{"compound": "ordered Cd0.5Zn0.5S0.25Se0.75", "space_group": "Pm, No. 6", "system": "neutral selenium monovacancy (site 3 of 3), pure-element reservoirs, 32-atom supercell", "method": "PBEsol", "E_form [eV]": 3.21}